First-principles data

According to PBE0-D3(BJ), the gas-phase reaction [ZnCl(OEt)]2 → 2 ZnCl(OEt) (remark: not checked against measurements) has a ΔH_diss at 298 K of 182.4 kJ mol⁻¹ and a ΔS_rxn at 298 K and 1 bar of 190 J/(mol K). According to r2SCAN+rVV10//rev-vdW-DF2, the reaction 10 Mo(s) + (CH3)3CNH2(g) → 4 Mo2C(s) + Mo2N(s) + 11/2 H2(g) (remark: not checked against measurements) has a ΔE_elec of reaction of -0.18 eV, a thermodynamic driving force as ΔG of reaction at 200 °C, each gas at 1 bar of -3.91 eV, a thermodynamic driving force as ΔG of reaction at 300 °C, each gas at 1 bar of -4.42 eV and a thermodynamic driving force as ΔG of reaction at 400 °C, each gas at 1 bar of -4.95 eV.